compound	space group	system	experiment	method	result
Ga2PAs	Cm	-	GaP0.5As0.5 (alloy, F-43m): band gap = 2.05 eV	HSE06@PBE	theoretical band gap 1.70 eV
PdSe2	Pa-3	(001) surface, 12.2 Å film	-	PET-MAD-S 1.6 (machine-learned potential)	surface formation energy 0.27 J m⁻²
rock-salt SrO	Fm-3m	(001) surface, 10.4 Å film	-	LAK	E_vac − E_VBM 3.83 eV
SeO3	C2/m	-	-	PBE+D3(BJ)	average distance from Se to its 6 nearest neighbors 1.841 Å
(0001)-oriented Fe2O3 surface	R-3c	8.9 Å thick film	-	HSEsol	net magnetization 1.20 μ_B/atom
(010)-oriented Hg2ZnTe3 surface	Imm2	6.7 Å thick film	-	DFT (PBEsol)	E_vac − E_VBM 4.98 eV
Al2AsP	P-4m2	-	-	GW (G0W0 from PBEsol)	theoretical band gap 1.80 eV
Mg4CdO5	I4/m	Cu at the Cd position (Cu_Cd), 1/4 substitution	-	DFT (PBE)	net spin magnetisation per cell 1 Bohr magnetons; largest atomic spin magnetic moment 0.574 Bohr magnetons
MgZn2Si3N6	P31m	-	-	WC	ΔH_mix relative to ZnSiN2 (P3m1) and MgSiN2 (P3m1) -6.525 meV atom⁻¹
(11-20)-oriented AgInSn surface	P3m1	3.5 Å thick film	-	r2SCAN+D3(BJ)	vacuum work function 4.45 eV
In2Al2As3Sb	Pm	-	-	DFT-LDA	volume per atom 26.2 A^3/atom
Si6C3Sn2Ge	Cm	-	-	DFT (PBE)	volume per atom 17.6 A^3/atom